Calculated properties

Within HSE06-D3(BJ)//r2SCAN+rVV10, the reaction Ge-H* + MoO2Cl2 → Ge-Cl* + MoHO2Cl (ligand's swap with surface hydrogen) on germanium (100)-(2×1) surface, dimer dangling bonds each saturated by one H (surface cell area 1.28 nm²) (remark: not checked against measurements) is found to have a ΔE$_{ads}$ before reaction (negative if bound) of -0.67 eV, an energy change on going from the separated reactants to the separated products of 0.54 eV, a reaction energy excluding product desorption (separated reactants to adsorbed products) of -0.13 eV and a product desorption energy of 0.67 eV.
Mo$_{i}$ in trigonal tellurium (P3$_{1}$21) was studied in r2SCAN+rVV10, where its QTAIM charge of the Mo atom with the defect in the +3 charge state equals 0.79 e and its QTAIM charge of the Mo atom with the defect in the +2 charge state equals 0.78 e.
An ordered monolayer of the thiol C11H24S (R-SH → RS* + ½ H2, R = undecyl) on bare Ru(0001) surface (5.29 × 10¹⁴ molecules/cm², 1 per cell) was studied in rev-vdW-DF2 (remark: this kind of calculation missed its lab check), where its z$_{max}$(molecules) − z$_{max}$(uncoated surface), excluding H atoms equals 16.1 Å.
Within r2SCAN + a Boltzmann size-effect model, Pt$_{2}$CuIn (P4/mmm) ((101)-oriented single crystal, current in the (101) plane at 90° to [010], completely diffuse boundary scattering at the surfaces) (remark: not checked against measurements; its bulk resistivity comes from a calculation that missed its lab check) is found to have an electrical resistivity at T = 295 K for a square cross-section interconnect line with 5 nm width of 37.8 μΩ·cm, an electrical resistivity at T = 295 K for a square cross-section interconnect line with 10 nm width of 22.4 μΩ·cm and an electrical resistivity at T = 295 K for a square cross-section interconnect line with 20 nm width of 14.6 μΩ·cm.
A surface Al atom (bonded to 6 Ru and 4 Al, and to Br of the adsorbate; 0.1 Å below the adsorbate-free surface's top heavy atom; one of 2 alike) beside reacted SiBr4 (split into BrSi (on Ru), 2 × Br (on Al and Ru) and Br (on Ru)) on RuAl(110) (clean surface) (1.00 nm⁻² coverage) was studied in r2SCAN+rVV10 (remark: other products may be lower), where its shortest Al–Ru bond length equals 2.50 Å, its longest Al–Ru bond length equals 2.61 Å, its shortest Al-Al bond distance equals 2.89 Å, its length of the longest aluminum–aluminum bond equals 2.97 Å and its distance from surface Al to the bonded Br atom of the adsorbate equals 2.71 Å.
Pb$_{Hf}$ in hafnium oxide (Pca2$_{1}$) was studied in HSE06 (remark: spin-orbit coupling matters here, and is left out; the host's gap may be too narrow), where its ε(2-/0) − E$_{v}$ equals 3.15 eV and its E$_{c}$ − ε(2-/0) equals 2.92 eV.
GeH4 adsorbed on amorphous Si$_{2}$N$_{2}$O surface terminated with 1.7 NH$_{2}$, 3.4 OH and 3.4 NH groups per nm² (1.18 nm² surface unit cell) was studied in optB88-vdW//r2SCAN+rVV10 (remark: not checked against measurements; one patch of a glass that a learned potential made; the slab has a lower form), where its molecular E$_{ads}$, negative for exothermic adsorption equals -0.34 eV.
Within r2SCAN+rVV10, H2 adsorbed on a full inhibitor layer of hexamethyldisilazane (bound by SiMe3(NHSiMe3) + H* → SiC3H9* + SiC3H11N; 2.7 per nm²) on amorphous Al2O3 with 7.2 OH per nm² (1.11 nm² cell) (remark: one patch of a glass that a learned potential made; the slab has a lower form) is found to have a minimum H(molecule)–Si(surface) distance of 3.18 Å and a Q$_{Bader}$(adsorbate) of 0.00 e.
Within ωB97M-V/C-PCM//B3LYP-D4, the aqueous reaction H3PO4 + Sn(OH)3(OSi(OH)3) → Si(OH)3(OP(O)(OH)2) + Sn(OH)4 (1 molar in pure water, molecules treated as undissociated, explicit solvent omitted) (remark: checked against only a few measurements) is found to have a Gibbs free energy change for the reaction at 25 °C of 0.3 kJ mol⁻¹.
free-standing 2H-MoTe$_{2}$ monolayer with Sb at the Mo site was studied in HSE06 (remark: such values missed their lab check), where its ε(1+/2+) − E$_{v}$ equals -0.35 eV, its E$_{c}$ − ε(1+/2+) equals 1.92 eV, its vacuum-aligned ε(+2/+1) equals -5.57 eV, its ε(0/1+) − E$_{v}$ equals 0.17 eV, its E$_{c}$ − ε(0/1+) equals 1.40 eV and its vacuum-aligned ε(+1/0) equals -5.04 eV.
the gas-phase reaction Si(CH3)3(OH) → Si(CH2)(CH3)2(OH) + H was studied in a collision-limit estimate on r2SCAN-D4//PBE0-D3(BJ) with Lindemann falloff (remark: not checked against measurements), where its log10 of the upper-bound rate coefficient in s⁻¹ (300 °C, 100 Pa N$_{2}$ buffer gas) equals -19.6.
the thermal ALD cycle MoCl$_{5}$ / purge / H$_{2}$O / purge for Mo on Mo(110) (doses: 10 Pa for 2 s then 100 Pa for 10 s, with 5 s purges) was studied in a mean-field microkinetic model on RPBE//rev-vdW-DF2 (worse than guessing on published processes) (remark: this model missed its lab check; saturation is unsure, as dense layers rebuild the surface; no growth of Mo, with solid MoCl2 favoured; that may be false, as this functional puts deposition too far uphill), where its net Mo GPC at 100 °C equals 0.00 atoms/nm², its net Mo GPC at 200 °C equals 0.00 atoms/nm² and its net Mo GPC at 300 °C equals 0.00 atoms/nm².